According to LAK ΔSCF on r2SCAN geometries, the O atom (of those within 4 Å) whose 1s level changes most at interstitial H (charge -1) in amorphous oxide with a metal composition of In:Ga:Zn = 2:1:2 (remark: not checked against measurements; a learned potential made the glass; without the cell's charged background, about 0.2 eV higher per unit of positive charge; some sites aren't minima in HSE06; some sites include a lasting rearrangement of the glass; most sites probably have a lower form) has a site-averaged O 1s CLS (28 sites, site BE minus mean O BE in the defect-free film) of -0.41 eV, a XPS binding-energy shift of O 1s from the oxygen average in the defect-free film (lowest value among 28 sites) of -0.86 eV, an O 1s BE shift vs. the defect-free film's O mean (highest of 28 sites) of 0.89 eV, an O 1s core-level binding energy shift relative to the O average in the defect-free film, averaged over the 3 sites bonded to 2 In and 2 Zn of -0.44 eV, a ΔEB(O 1s) relative to the O average in the defect-free film (mean of the 4 sites coordinated to 3 In) of -0.70 eV and an O 1s ⟨ΔEb⟩ over the 5 sites with bonds to 1 In, 1 Ga and 1 Zn (zero at the mean O binding energy of the film without defects) of -0.78 eV. According to LAK ΔSCF on r2SCAN geometries, an O atom (neighbours In at 2.14 Å (which has 6 O), In at 2.16 Å (6 O), In at 2.16 Å (6 O), In at 2.20 Å (6 O)) in amorphous In2O3 (defect-free, quenched sample 5) (remark: not checked against measurements; a learned potential made the glass) has an O 1s XPS binding energy shift vs. the mean over O atoms in the defect-free film of 0.42 eV. At the r2SCAN ΔSCF level, an O atom (neighbours Zn at 1.89 Å (which has 4 O), Zn at 1.96 Å (4 O), In at 2.14 Å (5 O); 2.31 Å from the defect) at an O vacancy (charge +2; the missing O was bonded to 2 In and 2 Zn; nearest metals Zn at 2.3 Å, In at 2.3 Å, In at 2.3 Å, Zn at 2.8 Å and Zn at 3.2 Å) in amorphous In-Ga-Zn oxide (In:Ga:Zn = 1:1:2) (remark: not checked against measurements; a learned potential made the glass; without the cell's charged background, about 0.2 eV higher per unit of positive charge) shows an O 1s XPS binding energy shift vs. the mean over O atoms in the defect-free film of -0.16 eV. At the r2SCAN ΔSCF level, a hydroxyl's O at interstitial H (charge -1; with two electrons trapped on metals) in amorphous In-Ga mixed oxide with a molar In-to-Ga ratio of 3:1 (remark: a learned potential made the glass; without the cell's charged background, about 0.2 eV higher per unit of positive charge; most sites may ionize in a larger cell; some sites aren't minima in HSE06; some sites include a lasting rearrangement of the glass; most sites are probably less stable than at charge +1) shows a site-averaged O 1s CLS (32 sites, site BE minus mean O BE in the defect-free film) of 1.00 eV, a XPS binding-energy shift of O 1s from the oxygen average in the defect-free film (lowest value among 32 sites) of 0.31 eV, an O 1s BE shift vs. the defect-free film's O mean (highest of 32 sites) of 2.00 eV, a ΔEB(O 1s) relative to the O average in the defect-free film (mean of the 13 sites coordinated to 2 In) of 0.92 eV, an O 1s core-level binding energy shift relative to the O average in the defect-free film, averaged over the 5 sites bonded to 2 In and 1 Ga of 1.28 eV and a ΔEB(O 1s) relative to the O average in the defect-free film (mean of the 9 sites coordinated to 3 In) of 0.98 eV. According to PBEsol ΔSCF on r2SCAN geometries, an O atom (bonded to 1 H at 0.99 Å and 3 Hf at 2.23 to 2.66 Å; bonded to the added H; 2.8 Å into the amorphous HfO2 from the electrode's outer plane) at H on O's site (1.9 Å into the amorphous HfO2 from the electrode's outer plane) in a stack of Pt(111)/amorphous HfO2/Pt(111) stack (remark: atoms' shifts narrowly missed their lab check; one small model of the interface; the stack has a lower, rebuilt form; includes a wider rearrangement of the stack; atoms move off their sites) has a change in the same atom's O 1s binding energy on introducing the defect of 1.10 eV, an O 1s ΔBE, initial-state part (with defect minus without, same atom) of 0.79 eV and a final-state (screening) contribution to the O 1s binding energy shift relative to the same atom in the defect-free structure of 0.31 eV. According to HSE06 ΔSCF on r2SCAN geometries, an O atom (neighbours Ga at 1.88 Å (which has 4 O), Zn at 2.06 Å (4 O), Zn at 2.09 Å (4 O), In at 2.17 Å (5 O); 2.38 Å from the defect) at an O vacancy (charge +2; the missing O was bonded to 1 Ga and 3 Zn; nearest metals Zn at 2.2 Å, Ga at 2.3 Å, Zn at 2.5 Å, Zn at 2.6 Å and Ga at 3.1 Å) in amorphous In-Ga-Zn oxide (In:Ga:Zn = 1:3:6) (remark: not checked against measurements; a learned potential made the glass; includes a lasting rearrangement of the glass; without the cell's charged background, about 0.2 eV higher per unit of positive charge) has an O 1s XPS binding energy shift vs. the mean over O atoms in the defect-free film of 0.57 eV. According to PBEsol ΔSCF on r2SCAN geometries, Be on Hf's site in monoclinic HfO2 in P21/c (charge 0, atom: O with 1 O at 1.49 Å and 1 Hf at 2.13 Å, 1.9 Å from the defect) (remark: such values missed their lab check; metastable, as the same atoms form a lower defect) has a ΔEB(O 1s) relative to the same site in the perfect lattice of 1.45 eV and a ΔEB(O 1s) relative to the perfect-crystal O site average of 1.21 eV. At the PBEsol ΔSCF on HSE06 geometries level, an O atom (bonded to 1 Ga at 1.82 Å, 1 Zn at 1.87 Å and 1 In at 2.11 Å; 3.9 Å from the defect's centre; 4.3 Å into the amorphous InGaZn4O7 from the interface) at C on O's site with added H (charge -1; 1.6 Å into the amorphous InGaZn4O7 from the interface) in a stack of a-Al2O3-coated a-InGaZn4O7 (remark: atoms' shifts narrowly missed their lab check; one small model of the interface) shows a change in the same atom's O 1s binding energy on introducing the defect of -0.23 eV, an O 1s ΔBE, initial-state part (with defect minus without, same atom) of -0.23 eV and a final-state (screening) contribution to the O 1s binding energy shift relative to the same atom in the defect-free structure of 0.00 eV.